Calculated properties

- β-Si3N4 [P63/m], Mg on Si's site next to Si on N's site, on the N site with 3 Si neighbours at a mean 1.73 Å, net spin 1 μB at charge +2 and 0 μB at charge +1, in a metastable form at charge +2: r2SCAN meta-GGA (remark: this method missed its lab check) transition level above valence band (+2/+1) 0.95 eV, transition level below conduction band (+2/+1) 4.04 eV
- cubic trimolybdenum silicide [#223], Fe dissolved, rich limits from the elemental reference phases or the onset of spontaneous vacancy formation, neglecting secondary compound phases: RPBE on r²SCAN geometries (remark: not checked against measurements) equilibrium activation energy of diffusion as an interstitial, from its most stable site (Mo-rich) 5.17 eV, equilibrium activation energy of diffusion as an interstitial, from its most stable site (Si-rich) 4.99 eV